Simulation summary

| Formula | Symmetry | Method | Volume [Å³ per atom] |
|---|---|---|---|
| NbCr2Si6 | C222 | r²SCAN | 13 |